First-principles data

r2SCAN+rVV10 gives Ga (010) on top of HfO$_2$ (101) (tetragonal zirconia structure) an interface distance d$_{int}$ of 1.71 Å.
r2SCAN+rVV10 gives 1L-HfSe$_3$/1L-SnSe$_2$ an interlayer binding energy of 14.4 meV/Å^2, a vertical distance between the layers of 3.54 Å and an interface dipole Δ of -0.0868 eV.
r2SCAN+rVV10 with HSE06 band edges gives Ba (110) on top of Sr-terminated SrZrO$_3$ (101) (orthorhombic perovskite structure) an electron injection barrier of 0.497 eV.
r2SCAN+rVV10 gives F$\bar{4}$3m ZnTe (110) covered by Fm$\bar{3}$m MgO (100) a work of separation W$_{sep}$ of 0.250 J m⁻², a shortest interatomic distance across the interface of 3.23 Å and an interface dipole Δ of -0.214 eV.
r2SCAN+rVV10 predicts that P6$_3$mc CdS (11$\bar{2}$0) covered by Fm$\bar{3}$m YSb (100) (remark: this method failed a lab check: work of separation) has a work of separation W$_{sep}$ of 0.653 J m⁻².
r2SCAN+rVV10 with HSE06 band edges predicts that Fm$\bar{3}$m ZrO$_2$ (111) contacted by Fm$\bar{3}$m TiC (100) (remark: this method failed a lab check: a barrier's change between two metals on one substrate) has an electron injection barrier of 1.75 eV and a hole injection barrier of 3.24 eV.
r2SCAN+rVV10 with HSE06 band edges predicts that a R$\bar{3}$m Bi$_2$Se$_3$ (0001)/R$\bar{3}$m KLaS$_2$ (0001) stack has a barrier height for holes going from Bi$_2$Se$_3$ to KLaS$_2$ of -0.494 eV and a barrier height for electrons going from KLaS$_2$ to Bi$_2$Se$_3$ of -3.72 eV.
r2SCAN+rVV10 with HSE06 band edges gives Pnma BaH$_2$ (100) contacted by Pm$\bar{3}$m Pd$_3$Sn (100) (remark: this method failed a lab check: a barrier's change between two metals on one substrate) an electron injection barrier of 1.68 eV and a hole injection barrier of 2.21 eV.
r2SCAN+rVV10 predicts that Pm$\bar{3}$m KZnF$_3$ (100) covered by Ibam SiSe$_2$ (110) has a work of separation W$_{sep}$ of 0.259 J m⁻², a shortest interatomic distance across the interface of 2.72 Å and an interface dipole Δ of -0.633 eV.
r2SCAN+rVV10 predicts that P6$_3$/mmc C (0001) covered by Fd$\bar{3}$m LaRh$_2$ (111) has a work of separation W$_{sep}$ of 1.28 J m⁻², a shortest interatomic distance across the interface of 2.15 Å and a contact potential difference (CPD) of -1.23 eV.
r2SCAN+rVV10 gives Pnma LaLuO$_3$ (100) covered by P4/nmm BiOBr (001) a work of separation W$_{sep}$ of 0.319 J m⁻², a shortest interatomic distance across the interface of 2.91 Å and an interface dipole Δ of 0.0317 eV.
r2SCAN+rVV10 gives C2/c SrSiO3(10-1) on R-3m Bi2Te2Se(0001) a work of separation W$_{sep}$ of 0.276 J m⁻², a shortest interatomic distance across the interface of 2.97 Å and an interface dipole Δ of 0.122 eV.
DFT-r2SCAN predicts that a Zn$_3$Ta/a-Al$_2$O$_3$ gate stack (remark: a learned potential made the glass; this method failed a lab check: effective work function on HfO₂) has an EWF of 3.87 eV.
r2SCAN+rVV10 predicts that R3m CsGeI$_3$ (11$\bar{2}$0) covered by C2/c Al$_2$Ge$_2$O$_7$ (11$\bar{1}$), lattice match 2 has a work of separation W$_{sep}$ of 0.212 J m⁻², a shortest interatomic distance across the interface of 2.78 Å and an interface dipole Δ of 0.286 eV.
DFT-r2SCAN predicts that a Rh contact on InAlP$_2$ (001) has an interfacial energy of -1.00 J m⁻².
r2SCAN+rVV10 predicts that the (110) surface of tetragonal CaC$_2$ (calcium carbide) (I4/mmm) has an IE (semilocal DFT) of 5.18 eV and an E$_{vac}$ − E$_{CBM}$ (semilocal DFT) of 3.62 eV.
HSE06 with spin–orbit coupling predicts that Ga$_{0.5}$In$_{0.5}$P/In$_{0.5}$Al$_{0.125}$Ga$_{0.375}$As$_{0.8125}$P$_{0.1875}$, (001) orientation, at the in-plane lattice constant of GaAs has a barrier height for electrons going from Ga0.5In0.5P to In0.5Al0.125Ga0.375As0.8125P0.1875 of -0.341 eV, a barrier height for holes going from Ga0.5In0.5P to In0.5Al0.125Ga0.375As0.8125P0.1875 of -0.472 eV, a calculated E$_g$(Ga0.5In0.5P) of 1.94 eV and a calculated E$_g$(In$_{0.5}$Al$_{0.125}$Ga$_{0.375}$As$_{0.8125}$P$_{0.1875}$) of 1.13 eV.
r2SCAN+rVV10 gives Ia$\bar{3}$ Lu$_2$O$_3$ (110) covered by Im$\bar{3}$m Cr (110) a shortest interatomic distance across the interface of 2.05 Å and an interface dipole Δ of 2.88 eV.
r2SCAN+rVV10 gives F$\bar{4}$3m ZnS (110) covered by Pnnm InS (100) a work of separation W$_{sep}$ of 0.424 J m⁻², a shortest interatomic distance across the interface of 2.30 Å and an interface dipole Δ of -0.0800 eV.
r2SCAN+rVV10 gives Pnma Cr$_3$C (001) covered by P$\bar{6}$2m Pt$_2$Ge (10$\bar{1}$0) a work of separation W$_{sep}$ of 4.77 J m⁻², a shortest interatomic distance across the interface of 2.47 Å and a contact potential difference (CPD) of 0.769 eV.
r2SCAN+rVV10 gives P$\bar{3}$m1 Pr$_2$O$_2$S (0001) covered by Pmmn Cu$_3$Ge (001), lattice match 3 (remark: this method failed a lab check: work of separation) a work of separation W$_{sep}$ of 0.995 J m⁻².
r2SCAN+rVV10 with HSE06 band edges gives an I4/mmm Ba$_4$As$_2$O (101)/P$\bar{3}$m1 Mg$_3$Sb$_2$ (0001) stack a barrier height for holes going from Ba$_4$As$_2$O to Mg$_3$Sb$_2$ of -0.0270 eV and a barrier height for electrons going from Mg$_3$Sb$_2$ to Ba$_4$As$_2$O of 0.588 eV.
r2SCAN+rVV10 gives Fm-3m Al(111) on Ibam Ba2ZnBi2(010) (remark: this method failed a lab check: work of separation) a work of separation W$_{sep}$ of 0.806 J m⁻².
r2SCAN+rVV10 predicts that C2/c Cu$_6$Sn$_5$ (110) covered by P6$_3$/mmc Zr (10$\bar{1}$1) has a work of separation W$_{sep}$ of 3.07 J m⁻², a shortest interatomic distance across the interface of 2.62 Å and a contact potential difference (CPD) of -0.372 eV.
r2SCAN+rVV10 predicts that I4/mcm Fe$_2$B (001) covered by I4$_1$/amd WB (001) has a work of separation W$_{sep}$ of 6.28 J m⁻², a shortest interatomic distance across the interface of 1.84 Å and a contact potential difference (CPD) of -0.605 eV.
r2SCAN+rVV10 with HSE06 band edges gives P4/nmm LaSF (001) contacted by Fm$\bar{3}$m Au (100), lattice match 2 (remark: this method failed a lab check: a barrier's change between two metals on one substrate) an electron injection barrier of 0.0555 eV and a hole injection barrier of 2.30 eV.
r2SCAN+rVV10 gives Cmcm Al$_2$TiO$_5$ (011) covered by I4/m Nb$_5$Se$_4$ (110) a shortest interatomic distance across the interface of 2.24 Å and an interface dipole Δ of 0.00484 eV.
r2SCAN+rVV10 predicts that Cmcm Ca$_3$VN$_3$ (001) covered by C2/m NbAs$_2$ (10$\bar{1}$), lattice match 2 (remark: this method failed a lab check: work of separation) has a work of separation W$_{sep}$ of 1.41 J m⁻².
r2SCAN+rVV10 predicts that Pnma YScO$_3$ (100) covered by Pnma PtSi (101) has a shortest interatomic distance across the interface of 1.68 Å and an interface dipole Δ of 1.44 eV.
r2SCAN+rVV10 gives 1L-antimonene/1L-GaSe an interlayer binding energy of 11.1 meV/Å^2, a vertical distance between the layers of 3.74 Å and an interface dipole Δ of 0.0535 eV.
r2SCAN+rVV10 predicts that F$\bar{4}$3m GaAs (110) covered by P$\bar{3}$m1 SrMg$_2$As$_2$ (0001) has a work of separation W$_{sep}$ of 0.714 J m⁻², a shortest interatomic distance across the interface of 2.52 Å and an interface dipole Δ of -1.23 eV.
r2SCAN+rVV10 gives Pmc2$_1$ AlGaN$_2$ (010) [wurtzite (10-10)] covered by P6$_3$/mmc Hf (10$\bar{1}$0), lattice match 3 (remark: this method failed a lab check: work of separation) a work of separation W$_{sep}$ of 3.05 J m⁻².